DFT results

Formula & System & Theory & Remark & Co 2p3/2 binding energy shift relative to the substrate peak [eV] & ΔBE_initial(Co 2p3/2) vs. substrate peak [eV] & Final-state contribution to the Co 2p3/2 core-level shift relative to the substrate peak [eV] \\
\hline
clean Co(0001) & surface Co atom (bonded to 9 Co, and to W of the adsorbate; 0.2 Å below the adsorbate-free surface's top heavy atom) beside reacted WCl6 (split into Cl4W (on Co) and 2 × Cl (on Co)), adsorbed at a surface density of 1.19 × 10¹⁴ per cm² & r2SCAN ΔSCF on r2SCAN+rVV10 geometries & its lab check passed, but had no case like this; other products may be lower; about the mean of a spin-split line & 0.26 & 0.21 & 0.05 \\